Computed values

GGA-PBE gives the (11-20) surface of wurtzite CdS (P63mc) (8.4 Å film) a surface energy per unit area of 0.32 J m⁻². GGA-PBE gives a (0001)-oriented film of silver (t ≈ 14 Å, outermost Ag atoms replaced with Fe) an electronic density of states near the Fermi level (within about 0.2 eV) of 1.051 states/eV per atom and a near-EF spin polarization of -68.44 %. GGA-PBEsol gives the Bi_{Ge} defect in ordered Ge0.1Si0.9 (R3m) (1 in every 4 substituted) a substitution energy E_sub of 1.52 eV. PBE+D3(BJ) predicts that Hf3S5Te (Cm) (remark: doubtful) has an electronic density of states near the Fermi level (within about 0.2 eV) of 0.103 states/eV per atom. r²SCAN predicts that the (10-10) surface of Mn3Ni6InGa2 (P-3m1) (10.8 Å film) (remark: doubtful: it includes the strain energy of another functional's geometry) has a surface energy per unit area of 1.84 J m⁻². r²SCAN gives Mo substituting for Ti in Hf2ZrTi2N5 (C2/m) (1 in 6) a cell parameter a of 9.924 Å, a length of lattice vector b of 4.445 Å, a cell length c of 7.016 Å, an average distance from the impurity site to the 6 nearest atoms of 2.283 Å and a volumetric strain based on volume per atom of 0.279 %. HSE06@PBE gives SnGe2Si3N8 (C2) a calculated widest band gap in the vicinity of the Fermi level of 3.770 eV and a calculated gap between the highest occupied and lowest unoccupied levels of 3.770 eV. GGA-PBE gives Sn4GeSeTe4(11-20) surface (R3m) (film thickness 6.6 Å) an electron affinity of 4.15 eV. LDA gives AlGaPSb(11-20) surface (R3m) (film thickness 4.1 Å) an electron affinity of 3.75 eV. GGA-PBEsol gives the Al_{Si} defect (next to 2 Ge, 3 Si and 5 W) in W3Ge2Si4 (C2/m) (1 in every 12 substituted) an electronic density of states near the Fermi level (within about 0.4 eV) of 0.209 states/eV per atom. LDA gives ordered W0.4Mo0.6(100) surface (C2/m) (film thickness 12.9 Å) a work function Φ of 4.43 eV. PBE+D3(BJ) gives an isolated sheet of WPI (P63mc) (1-layer) a formation energy of 0.28 eV atom⁻¹. LDA predicts that wurtzite indium antimonide(11-20) surface (film thickness 11.4 Å) has a surface energy per unit area of 0.47 J m⁻². rigid-ion Morse (force field) predicts that Sn4Si3GeO16 (Pmm2) has an average volume per atom of 10.3 A^3/atom. r²SCAN gives ordered Sc0.8In0.2N (Immm) an electron effective mass of 0.34 m₀. r²SCAN gives Co3Ir6Ag2Cu (Pm) a magnetization M of 0.71 μ_B/atom. PET-OMat-S (machine-learned potential) predicts that the (110) surface of Ir4ZnAlB4 (C2/m) (11.3 Å film) has a surface energy per unit area of 1.82 J m⁻². rev-vdW-DF2 predicts that ordered PtGe0.5Si0.5(010) surface (Pmc21) (film thickness 6.0 Å) has a surface energy per unit area of 1.85 J m⁻². r²SCAN gives C54-titanium disilicide(001) surface (film thickness 4.3 Å) an electronic density of states near the Fermi level (within about 0.2 eV) of 0.714 states/eV per atom. LDA gives mercury telluride (I-4m2) an electronic density of states near the Fermi level (within about 0.2 eV) of 0.395 states/eV per atom and an average band velocity magnitude at EF of 10.94 10⁵ m/s. r2SCAN0 gives I substituting for S (site 1 of 3) in HfS3 (P21/m) (under +1.5% of biaxial strain in the (001) plane, 4.17% I) (remark: doubtful: a missing or small moment may come from starting with too little spin, or none) a calculated widest band gap in the vicinity of the Fermi level of 0.250 eV, a calculated gap between the highest occupied and lowest unoccupied levels of 0.000 eV, a total spin moment per cell of 0.000 μB and a largest on-site spin moment of 0.000 μB. Experiment gives undoped HfS3 (ZrSe3 type, P21/m) an optical gap of 1.95 eV (diffuse reflectance spectroscopy). HSE06@PBE gives a neutral Se interstitial in In3GaTeSe3 (P3m1) (32-atom cell) a calculated widest band gap in the vicinity of the Fermi level of 1.002 eV and a calculated gap between the highest occupied and lowest unoccupied levels of 1.002 eV. GGA-PBEsol predicts that AlGaLi2O4(010) surface (C2/m) (film thickness 5.7 Å) has a surface energy per unit area of 1.81 J m⁻². GGA-PBEsol gives CsCl-type ZnTm a calculated band gap Eg of 0.00 eV. PBE0@PBE gives a sheet of Si3H an electron affinity of 3.15 eV. r2SCAN+D3(BJ) gives an isolated sheet of SnSSe (Cm) (2 layers thick) a calculated direct band gap of 1.205 eV. r2SCAN+D3(BJ) predicts that anatase iridium oxide(110) surface (I41/amd) (film thickness 6.8 Å) has a work function Φ of 5.81 eV. HSE predicts that the Se_{As} defect in chalcopyrite BeSiAs2 (I-42d) (1 in every 16 substituted) (remark: doubtful: differences from other cells or methods may come from unequal k-meshes, smearings or other settings) has a calculated widest band gap in the vicinity of the Fermi level of 1.348 eV, a total spin moment per cell of 0.486 μB and a largest on-site spin moment of 0.015 μB. LAK gives a neutral O vacancy in rutile MoO2 (P42/mnm) (24-atom cell, O-rich) (remark: doubtful: it includes the strain energy of another functional's geometry) a formation energy of 6.54 eV. r²SCAN gives CrTiP(10-10) surface (P-62m) (film thickness 16.6 Å) (remark: doubtful: it includes the strain energy of another functional's geometry) a surface energy per unit area of 2.66 J m⁻². r²SCAN predicts that MgS2(11-20) surface (R-3m) (film thickness 7.9 Å) has a calculated direct band gap of 1.659 eV. GGA-PBEsol predicts that the O_{i} (q = 0) defect in B3NP2 (Imm2) (relative to the pure elements, supercell of 30 atoms) has a formation energy of 0.47 eV.